DFT results

Rh₅Hf₄Sc(110) (space group P4/mmm), 9.2 Å film / DFT-HSE06 / electronic DOS in a window of about ±0.2 eV centered on the Fermi energy 0.405 states/eV per atom